Simulation summary

* α-Al₄SiC₄, (112̄0) surface plane, Al₄SiC₄ termination above Al₄SiC₄: r2SCAN surface energy γ 2.0 J m⁻²
* monoclinic calcium copper chromium sulfide CaCuCrS₃ in #11, (100) surface plane, Cu termination above S, from the bulk band edges: r2SCAN electron affinity χ 4.2 eV
* L12 NiPt₃ in #221, Sn as a dilute alloying solute: r2SCAN (remark: it replaces Ni; with a chemical potential of -0.31 eV for the replaced atom) solution energy relative to the elemental solute -0.98 eV
* 3C-SiC, B(Si)–V(Si) center: HSE06 (remark: B_Si–v_Si(0) can rearrange into a lower defect; B_Si–v_Si can rearrange into a lower defect; shallow levels aren't counted) highest charge state in which the defect is stable 0 e
* rhombohedral BaCo₂(AsO₄)₂ in #148, neutral point defect V(O), O-rich chemical potential, lattice site 6c, frac. coords. [0, 0, 0.35]: r²SCAN+U formation energy E_f 2.5 eV
* tetragonal ordered NbW₀.₂₅Mo₀.₇₅ in #123, (110) surface plane, Nb₄WMo₃ termination above Nb₄WMo₃: r2SCAN E_vac − EF 4.5 eV
* monoclinic gallium titanium oxide Ga₄TiO₈ in #12, point defect Tiᵢ: r²SCAN with HSE06 band edges (remark: further charges may be stable) number of unpaired electrons in the +4 charge state 0.00, number of unpaired electrons in the +3 charge state 1, number of unpaired electrons in the +2 charge state 2
* monoclinic ordered GeTe₀.₅S₀.₅ in #11, (101̄) surface plane, Ge termination above S, from the bulk band edges: HSE06 ionization potential 4.5 eV
* m-ZrO₂, Ga(Zr)–La(Zr) center: HSE06 pairing energy (EF at midgap, positive means attraction) 0.29 eV, pairing energy (EF at the CBM, positive means attraction) 0.29 eV
* Cu3O2 in R-3m, (01-12) surface, ending in O over 2 Cu: r2SCAN E_vac − EF 5.7 eV
* cubic lithium thallium titanium sulfide Li₃TlTiS₄ in #215, point defect Ti(Li): r²SCAN+rVV10 with HSE06 band edges number of unpaired electrons in the +3 charge state 0.00, number of unpaired electrons in the +2 charge state 1, number of unpaired electrons in the +1 charge state 2, number of unpaired electrons in the -1 charge state 0.00
* orthorhombic vanadium chromium carbide VCr₂C₂ in #63, (010) surface plane, a half-occupied layer of C termination above a half-occupied layer of C and 2 Cr: r2SCAN surface energy γ 2.8 J m⁻²